Simulation summary

| Formula | System | Method | Remark | Gibbs free energy barrier at 25 °C (largest rise from the reactants or any preceding minimum) [kJ/mol] |
|---|---|---|---|---|
| scission by HF(aq) with H3PO4(aq) of the Si–N bond in the Si(NH2)(OH)2-NHSiH3 cluster model of SiN_x | 3 additional explicit water molecules, 1 M preassociated etchant, alternative associative pathway, not the lowest path found | ωB97M-V/SMD//B3LYP-D4 | this method missed its lab check; rough, as a constrained structure stands in for a saddle; ωB97M-V's Si-N barriers are far below those from measured etch rates | 28.5 |